1. beta-Si3N4 (space group P63/m), started as P63/m: PBE+D3(BJ) (remark: doubtful: it includes the strain energy of another functional's geometry) structural energy difference relative to the I-43d form -74.29 meV/atom